1. Ni5PtMn2 (space group Pbam): optPBE-vdW density of states within about 0.4 eV of the Fermi energy 1.076 states/eV per atom, near-EF spin polarization 17.01 %, largest local spin magnetic moment μ_spin 3.164 Bohr magnetons